Calculated properties

| Compound | Symmetry | System | Theory | Remark | Result |
|---|---|---|---|---|---|
| Ge(111), with one H on each top Ge atom | - | etch step (*Ge)SiH3 + HF(g) + H2O(g) → *GeH + H2O(g) + SiH3F(g) (HF breaking the last Si-Ge back bond, with H2O as the proton's relay), 1.25 nm² cell | transition-state theory on rev-vdW-DF2//r2SCAN+rVV10 | r2SCAN+rVV10 missed its lab check on barriers | common logarithm of the rate coefficient in s⁻¹ for crossing the barrier from the adsorbed state at 25 °C -4.6; common logarithm of the rate coefficient in s⁻¹ for crossing the barrier from the adsorbed state at 250 °C 1.5; common logarithm of the rate coefficient in s⁻¹ for crossing the barrier from the adsorbed state at 600 °C 4.7 |
| a-InGaO (In:Ga = 2:1) | - | O atom (bonded to 3 In and 1 Ga at 2.03 to 2.18 Å), defect-free, quenched sample 5 | LAK on r2SCAN geometries | such values missed their lab check; a learned potential made the glass | ¹⁷O quadrupolar coupling constant C_Q -1.89 MHz |
| wurtzite AlN | No. 186 | vacancy-Zr pair (Vac_{Al}–Zr_{Al}), charge -1, spin 1/2, about C1 symmetry, nucleus: Al with 4 N at 1.87 to 1.89 Å, 1.87 Å from the atom with the most spin | PBEsol on HSE06 geometries | - | integrated spin magnetization in the atom's Voronoi volume 0.004 electrons |
| freestanding (111)-oriented monoclinic Hf0.5Zr0.5O2 (P21/c) thin film with a thickness of 6 cation layers | - | Hf and Zr in alternate planes, bare, doped with 2 La for Hf and 1 O vacancy per 49 Å² cell, dopants in the second cation layer | r2SCAN+rVV10 | not checked against measurements | mean doping-induced bond-vector change in cation layer 1 from the dopant-side face 0.58 Å; mean doping-induced bond-vector change in cation layer 2 from the dopant-side face 0.51 Å; mean doping-induced bond-vector change in cation layer 3 from the dopant-side face 0.24 Å; mean doping-induced bond-vector change in cation layer 4 from the dopant-side face 0.12 Å; mean doping-induced bond-vector change in cation layer 5 from the dopant-side face 0.05 Å; mean doping-induced bond-vector change in cation layer 6 from the dopant-side face 0.02 Å |
| HfB2 | P6/mmm | added Cr atom, having taken the site of one B, which it pushed off | RPBE on r2SCAN geometries | - | magnetic moment on the Cr atom 1.34 Bohr magnetons |
| rocksalt MgO | - | vacancy-Ti pair (Vac_{O}–Ti_{Mg}), charge +1, spin 1/2, about C2v symmetry, nucleus: Ti with 5 O at 2.01 to 2.13 Å, part of the defect and with the most spin | DFT-HSE06 | transition-metal guests' couplings missed their lab check; much of the isotropic part may be the PAW potential's error; the orbital term is left out, and may be large | isotropic part of the ⁴⁷Ti hyperfine tensor 31.5 MHz |
| (101) surface of α-cristobalite SiO2 with 4.9 Q³ silanols per nm² | - | reaction O-Zr(NEtMe)2(OH)* + H2O → O-Zr(NEtMe)(OH)2* + HNEtMe (co-reactant's ligand exchange; following O-H* + Zr(NEtMe)4 → O-Zr(NEtMe)3* + HNEtMe and then O-Zr(NEtMe)3* + H2O → O-Zr(NEtMe)2(OH)* + HNEtMe; the grafted Zr is bonded to one O and one OH of the surface), 1.63 nm² cell | r2SCAN+rVV10 | - | TS imaginary frequency (lower bound) 574 cm^-1 |
| reaction Ir(C2H4)2(Cp)* → Ir(C2H4)(Cp)* + C2H4* on Ir(111) precovered with 5.6 CO per nm² | - | 1.61 nm² cell | optB88-vdW//rev-vdW-DF2 | the same calculation in rev-vdW-DF2 missed its lab check on clean surfaces' barriers; DFT didn't follow the whole path; the clean surface's value is doubtful; it binds differently on the clean surface | change in transition-state energy from the clean surface, with both energies relative to the gas 0.25 eV |
| amorphous In-Zn oxide (In:Zn = 5:1) | - | O atom (of a hydroxyl; neighbours Zn at 2.04 Å (which has 5 O), In at 2.23 Å (5 O), In at 2.36 Å (6 O); H at 0.992 Å; 0.99 Å from the defect) at interstitial H (charge +1; as a hydroxyl; nearest metals Zn at 2.4 Å, In at 2.6 Å, Zn at 2.7 Å, In at 2.7 Å and In at 2.8 Å), 1 eV broadening, energy scale calibrated to ZnO's measured peak | r2SCAN with a full core hole | such values missed their lab check; a learned potential made the glass | O K-edge XANES onset energy at σ = 0.25 Mb 533.25 eV; O K-edge absorption centroid position in the 528–548 eV window 539.39 eV; O K-edge XAS peak position (only peak) 538.7 eV |
| polar orthorhombic (Pca21) ZrO2 with Nd on 6.25% of the cation sites and compensating vacancies on 1.56% of the O sites | - | clamped to the polar phase's (001) plane at +2% biaxial strain, in its own lowest orientation, one quasi-random Zr30Nd2O63 cell | HSE06 on r2SCAN+rVV10 geometries | not checked against measurements | energy difference from the polar Pca2_1 film, E − E_film(Pca2_1) -14.2 meV per formula unit |
| amorphous In2O3 | - | O atom (bonded to 3 In; 3.32 Å from the defect) at an O vacancy with one H 3.3 Å away (charge -1; as H on metal; the missing O was bonded to 3 In; the metals nearest to the vacant site are In at 1.4 Å, In at 1.9 Å, In at 2.3 Å, In at 3.1 Å and In at 3.8 Å) | HSE06 on r2SCAN geometries | such values missed their lab check; a learned potential made the glass; metals trap two of the electrons, and in HSE06 such forms are almost never as stable as charge +1 | ¹⁷O quadrupolar coupling constant C_Q 4.61 MHz |
| heavily doped Si (Fd-3m) with Cd substituting for 0.781% of the host atoms (3.9×10²⁰ cm⁻³) | - | periodic array of neutral dopants, at the undoped r2SCAN lattice, no spin-orbit coupling | LAK on r2SCAN geometries | not checked against measurements; its carriers are neither clearly free nor bound; the valence band edge is ill-defined | calculated mean in-gap impurity-band position ⟨EIB⟩ − E_VBM (majority spin) 0.11 eV; calculated energy of the in-gap impurity band bottom in the majority-spin channel with respect to the valence band edge 0.05 eV; calculated height of the majority-spin in-gap dopant band top above the VB edge 0.24 eV; electron filling of the in-gap majority-spin dopant band 99 %; Cd site-projected character of the majority-spin impurity band (IB) within the bandgap 14 %; total projected weight on Cd's neighbors of the in-gap impurity states in the majority spin channel 24 % |
| a Si vacancy near the interface of SiO2 on Si0.75Ge0.25(001) strained to Si | - | 5.0 Å into the Si0.75Ge0.25 from interface 1, at a site bonded to 1 Ge + 3 Si | DFT-r2SCAN | one site in one model; a nearby site is lower; a lower state of another sort isn't counted; not converged with the cell's size; the same calculation in HSE06 missed its lab check | trap energy ET − EV for the 0/-1 transition, with respect to the Si0.75Ge0.25 valence band 0.10 eV |
| amorphous indium gallium zinc oxide with an atomic ratio of In:Ga:Zn = 5:1:6 | - | O atom (bonded to 2 In and 2 Zn; 3.53 Å from the defect) at an O vacancy (charge +2; the missing O was bonded to 1 In and 2 Zn; nearest metals In at 2.2 Å, Zn at 2.7 Å, Zn at 2.8 Å, Zn at 2.8 Å and Zn at 3.0 Å) | DFT-r2SCAN | such values missed their lab check; a learned potential made the glass; includes a lasting rearrangement of the glass | ¹⁷O quadrupolar coupling constant C_Q 2.91 MHz; quadrupolar asymmetry 0.39 |
| H_O (one H on an O site) in amorphous In-Sn-Zn oxide with In:Sn:Zn = 4:1:1 | - | charge +1, with H bonded to Sn at 1.93 Å, In at 2.13 Å, and 2.62 Å from the nearest O | DFT-r2SCAN | a learned potential made the glass; this method's wavenumbers just missed their lab check | top harmonic frequency among the H vibrations 1237 cm^-1; q_Bader(H) -0.50 e |
| amorphous In-Zn oxide (In:Zn = 1:2) | - | O atom (bonded to 1 In and 3 Zn; 3.33 Å from the defect) at an O vacancy (charge +2; the missing O was bonded to 2 In and 2 Zn; nearest metals Zn at 2.2 Å, In at 2.5 Å, Zn at 2.6 Å, In at 2.6 Å and Zn at 3.3 Å) | LAK on r2SCAN geometries | such values missed their lab check; a learned potential made the glass | ¹⁷O quadrupolar coupling constant C_Q -1.99 MHz |